First-principles data

| compound | space group | functional | phonon energy below which half of the resistivity at 77 K lies [meV] |
|---|---|---|---|
| cubic Laves phase LuIr$_2$ | - | r2SCAN | 10 |
| trigonal TiTaN | #156 | r2SCAN | 18 |
| AuSn | Pnma | PBEsol+SOC | 6.5 |
| Ca2NiPt2 | Immm | r2SCAN | 11 |
| rock-salt yttrium monosulfide | - | r2SCAN | 12 |
| CaPdAl | Pbcm | r2SCAN | 13 |
| hexagonal SrAu$_5$ | #191 | r2SCAN | 5.2 |
| rhombohedral Sc$_4$HfN$_4$ | #166 | PBEsol+SOC | 23 |
| ZrCuGe2 | P4/nmm | r2SCAN | 19 |
| tetragonal BaAl$_2$Si$_2$ | #139 | r2SCAN | 9.7 |
| orthorhombic DyPtSi | #62 | r2SCAN | 11 |
| tetragonal RhIn$_3$ | #136 | r2SCAN | 6.0 |
| orthorhombic LaPdAg$_2$ | #63 | r2SCAN | 8.2 |
| monoclinic La$_5$B$_2$N$_6$ | #12 | r2SCAN | 15 |
| Pd2Sn | Pnma | PBEsol+SOC | 8.7 |
| hexagonal CaZn$_5$ | #191 | r2SCAN | 11 |
| tetragonal LaIr$_2$GeSi | #107 | PBEsol+SOC | 13 |
| L10 PtZn | - | r2SCAN | 11 |
| cubic SrIrP | #198 | r2SCAN | 11 |
| orthorhombic BaIrAl$_2$ | #63 | PBEsol+SOC | 9.3 |
| hexagonal LaPdPb | #189 | r2SCAN | 8.8 |
| tetragonal La$_3$Ga$_4$Cl | #140 | r2SCAN | 13 |
| hexagonal La$_3$TiSb$_5$ | #193 | r2SCAN | 11 |
| monoclinic Pt$_3$Si | #12 | r2SCAN | 10 |